Calculated properties

Q: What does r²SCAN ΔSCF on r²SCAN+rVV10 geometries give for a surface O atom (bonded to Si, and to Hf of the adsorbate; 0.4 Å below the adsorbate-free surface's top heavy atom) beside the adsorbed product of the step O-H* + Hf(OEt)4 → O-Hf(OEt)3* + EtOH on α-cristobalite SiO2(101) with 4.9 single silanols per nm² (coverage 0.61 per nm²) (remark: its lab check passed, but had no case like this; the product may have lower forms)?
A: The core-level O 1s binding energy (from the vacuum level of the adsorbate-free surface, calibrated to one measured line) is 536.57 eV, the core-level O 1s binding-energy shift (relative to the substrate's own line) is -1.40 eV, the initial-state part of the O 1s shift (relative to the substrate's own line) is -0.84 eV and the final-state (screening) part of the O 1s shift (relative to the substrate's own line) is -0.56 eV.